Ta4Mo2Ni16Ge7 (001) (I4/mmm), spin-unpolarized
functional: DFT-r2SCAN
surface formation energy: 2.0 J/m2

Ti3CuAu2 (P4/nmm)
functional: DFT-r2SCAN
theoretical density: 10.41 g/cm³
decomposition energy (negative if stable): 32 meV/atom
atomization energy per atom: 4.48 eV/atom
density of states at the Fermi level: 0.49 per eV per atom

CoNi8Cu6 (P-3m1)
functional: DFT-r2SCAN
bulk modulus K: 196 GPa

Sn2GeO6 (10-2) (P2_1/c)
functional: r2SCAN+rVV10
surface formation energy: 1.6 J/m2

Ru2TaIn (Fm-3m), start: HSE06
functional: G0W0 from HSE06
lowest direct QP gap from one-shot GW starting from HSE06: 0.31 eV
G0W0 offset of the lowest direct gap above the band gap (HSE06 starting point): 0.26 eV

Cr8Mn (I4/mmm)
functional: DFT-PBEsol
cell volume per atom: 11 A^3/atom

Ba2Sb (I4/mmm)
functional: DFT-PBEsol
ΔE_f: -0.9 eV/atom

Ca15Zn4BeO20 (P1)
functional: r2SCANh
high-frequency dielectric constant: 3.52
lowest Γ-point optical vibrational wavenumber: 60 cm⁻¹
highest Γ-point phonon frequency including LO–TO splitting: 855 cm⁻¹

NaTa4Ni20Cu4Te4 (I4/mmm)
functional: r2SCAN+rVV10
ΔE_f: -0.2 eV/atom

KNi3TeO8 (R-3)
functional: r2SCAN+U
ΔE_f: -1.2 eV/atom

CaZrO3 (01-12) (R-3)
functional: DFT-r2SCAN
surface formation energy: 1.2 J/m2

Ti9Pt7N2 (Pm-3m)
functional: DFT-r2SCAN
ΔE_f: -1.1 eV/atom

Re3Ir (P6_3/mmc)
functional: DFT-r2SCAN
cell volume per atom: 14 A^3/atom

LuV2O6 (P-1)
functional: DFT-HSE06
magnetic moment per atom: 0.0 μB per atom

Mg2SeF2 (I4_1/amd)
functional: DFT-HSE06
cell volume per atom: 18 A^3/atom

ErScS3 (Pnma)
functional: DFT-HSE06
remark: 4f levels left out
calculated E_g: 2.7 eV